crystal  system  method  remark  interatomic distance between bonded Zn and C atoms [Å]  Zn–Ni bond length to the surface [Å]  Zn–Al bond length to the surface [Å]  perpendicular height above the outermost heavy atom of the adsorbate-free substrate [Å]
pristine NiAl (110) facet  Zn atom (in CH3Zn; bonded to C, and to 2 Ni and Al of the surface) of reacted ZnMe2 (split into CH3Zn (on Al and Ni) and CH3 (on Al and Ni)), surface coverage 1.08 nm⁻²  r²SCAN+rVV10  other products may be lower  1.94  2.47  2.74  1.9